{"compound": "RuCoNi", "space_group": "P21/m", "system": "(001) surface, 12.3 Å film", "method": "PBEsol", "density of states within about 0.2 eV of the Fermi level [states/eV per atom]": 1.644, "spin polarisation near the Fermi level [%]": -19.75, "largest spin moment on one atom [μB]": 1.594}
{"compound": "Sn₂Ni₃Cu", "space_group": "Immm", "system": "(0 0 1) face, thickness t = 12.8 Å", "method": "PBE", "density of states within about 0.2 eV of the Fermi level [states/eV per atom]": 0.748}
{"compound": "Co₂PBr", "space_group": "P-6m2", "system": "(11-20) face, thickness t = 4.8 Å", "method": "PBEsol", "density of states within about 0.2 eV of the Fermi level [states/eV per atom]": 0.688, "spin polarisation near the Fermi level [%]": -50.29, "largest spin moment on one atom [μB]": 1.141}
{"compound": "3R-NbS2", "space_group": "R3m", "system": "sheet, 1 layer", "method": "r²SCAN", "density of states within about 0.2 eV of the Fermi level [states/eV per atom]": 0.841}